First-principles data

| crystal | symmetry | functional | Vzz(As) [10²¹ V/m²] | asymmetry parameter of the electric field gradient at the arsenic site | ⁷⁵As nuclear quadrupole resonance (NQR) frequency [MHz] | ⁷⁵As quadrupole coupling constant [MHz] |
|---|---|---|---|---|---|---|
| Cs2GeAs2 | Ibam | r2SCAN | -23.43 | 0.71 | 95.2 | 176.2 |